[PBEsol+DMFT] wurtzite GaAs [P63mc], Pd substituting for Ga, 1 in 18: largest long-lived d-shell local moment in the paramagnetic state = 0.055 Bohr magnetons, largest unscreened (instantaneous) d-shell local moment = 0.679 Bohr magnetons
[TM] ordered Zr0.5Ti0.5Si2 [Pmma, orthorhombic], (110) surface, film thickness 7.6 Å (remark: doubtful: it includes the strain energy of another functional's geometry): surface energy = 1.99 J m⁻²
[r²SCAN+SOC] Zr2Ni12Si7 [P-3, trigonal], As_Si (6-fold site), site fraction 1/14 (remark: doubtful: it includes the strain energy of another functional's geometry): energy of substitution = 0.38 eV
[DFT (r2SCAN)] Hf6In2S [Fm-3m], (111) surface, 10.5 Å film: average nearest-neighbor distance = 2.617 angstrom, height difference between the highest and lowest nuclei in the film = 8.056 angstrom, shortest nearest-neighbor distance = 2.424 angstrom
[SOGGA] Mg3RuZn8 [P3m1], Cu substituting for Mg (next to 1 Mg, 3 Ru and 12 Zn), 1 in 9: electronic density of states near the Fermi level (within about 0.4 eV) = 0.246 states/eV per atom
[HISS] NbCo4Ag [F-43m, cubic]: electronic density of states near the Fermi level (within about 0.4 eV) = 0.420 states/eV per atom, spin polarization near the Fermi level = -17.28 %, maximum spin magnetic moment on a single atom = 1.909 Bohr magnetons
[BEEF-vdW] In5GaAs4Sb2 [P3m1, trigonal], Sn_As (site 1 of 4), site fraction 1/12: computed highest occupied to lowest unoccupied eigenvalue gap = 0.000 eV
[MS-PBEl] Pd5AuIn3 [P63/mcm, hexagonal], V_Au^0, simulation box of 36 atoms: electronic density of states near the Fermi level (within about 0.4 eV) = 0.357 states/eV per atom